DFT results

| Formula | Symmetry | Theory | Remark | Result |
|---|---|---|---|---|
| Au1 Pt6 W1 | P4/mmm | r²SCAN | - | unscreened plasma energy of free electrons 3.79 eV; least unscreened plasma energy over polarisations 2.79 eV; plasmonic quality −ε1/ε2 at 633 nm 0.22; sunlight absorbed by an opaque piece 32 %; daylight through a 10 nm film 10 %; width of hyperbolic range 0.00 eV |
| Sc3RuAu2 | P4/mmm | r²SCAN | - | shear modulus 45.7 GPa; Young's modulus 122 GPa; Poisson ratio 0.34; density 9.53 g/cm³; hydrostatic bulk modulus 127 GPa; universal anisotropy index 0.08 |
| Cr1 Ga1 Mn1 V1 | F-43m | r²SCAN | - | states at the Fermi level 0.15 per eV per atom |
| BaSrSn2Bi | Imm2 | r2SCAN+rVV10 | - | formation energy -0.7 eV/atom |
| Ag1 Na1 Np1 Se3 | Cmcm | r2SCAN+rVV10 shifted to the HSE06 gap | - | refractive index at 589 nm (along a) 3.33; refractive index at 589 nm (along b) 2.93; refractive index at 589 nm (along c) 3.52 |
| C32H24Br4N8O10Zn | P-1 | r2SCAN+rVV10 | - | distance to the next valence band 0.02 eV |
| Br8 Cs3 In3 Pb1 | R-3m | r2SCAN+rVV10 | - | nearest neighbours (Pb–Br) 3.05 Å; nearest neighbours (In–Br) 3.30 Å; nearest neighbours (Cs–Br) 3.56 Å |
| C14H16CdN10O8 | P-1 | r2SCAN+rVV10 | - | distance to the next valence band 0.02 eV |
| Au5 Ca6 P1 | Immm | r²SCAN | - | unscreened plasma energy of free electrons 3.77 eV; least unscreened plasma energy over polarisations 2.87 eV; lowest plasmon 10.82 eV; plasmonic quality −ε1/ε2 at 633 nm 0.42; sunlight absorbed by an opaque piece 41 %; daylight through a 10 nm film 39 % |
| Fe2 P2 Y1 | I4/mmm | r²SCAN | - | magnetic moment 0.0 μB/atom |
| Ge2 Hf1 Nb2 Zr1 | I4mm | r²SCAN | - | resistivity times mean free path along worst axis 18.7 ×10⁻¹⁶ Ω m² |
| Eu1 H1 I1 S1 | P63mc | r2SCAN+rVV10 | - | electron mass (in the ab plane) 0.62 m_e; electron mass (along c) 0.80 m_e |
| Ni1 Zn3 Zr2 | P63/mmc | r²SCAN | - | permittivity at 633 nm (ε1) -5.3; permittivity at 633 nm (ε2) 18 |
| Ba3 P3 Sn1 | P21/c | r2SCAN+rVV10 shifted to the HSE06 gap | - | theoretical onset above band gap 0.04 eV; onset of direct absorption at 10 per μm 1.83 eV; direct absorption at 589 nm 14 per μm; efficiency of an ideal solar cell 0.5 μm thick by direct absorption 31.8 % |
| Co1 Sc2 Zr1 | Pnma | r²SCAN | - | volume 20 Å³/atom |
| Ag2 Sr1 Zn2 | I4/mmm | r²SCAN | - | formation energy -0.2 eV/atom |
| As1 O5 Ta1 | P4/n | r2SCAN + SOC | - | valence spin splitting 0.00 meV; valence spin splitting coefficient α 0.00 eV Å; conduction spin splitting 0.00 meV; conduction spin splitting coefficient α 0.00 eV Å |
| Mo1 Te6 W2 | P-6m2 | r2SCAN+rVV10 | - | density 8.54 g/cm³ |
| Ir1 Nd1 Si3 | I4mm | r²SCAN | - | interband ε2 (3 eV) 19; interband ε2 (5 eV) 8.7 |
| NaTl2Cu2F6 | C2/m | r²SCAN | - | formation energy -1.9 eV/atom |
| Hf4ON | P21/c | r²SCAN | - | elastic constant (C11) 373 GPa; elastic constant (C12) 86.4 GPa; elastic constant (C13) 120 GPa; elastic constant (C22) 337 GPa; elastic constant (C23) 128 GPa; elastic constant (C33) 308 GPa |
| Ga1 Mg4 Y5 | P4/mmm | r²SCAN | - | absorption of a small sphere in water (400 to 700 nm) 18 μm²/μm³; absorption of a small sphere in water (700 to 1350 nm) 6.0 μm²/μm³ |
| CsFeI4 | Ccce | r2SCAN+U+rVV10 | - | theoretical least direct gap 1.48 eV; theoretical band gap with spin-orbit coupling 1.36 eV |
| huntite-type erbium iron borate | R32 | HSE | 4f moments left out | sizes of the largest moments within atomic spheres (Fe) 4.08 μB |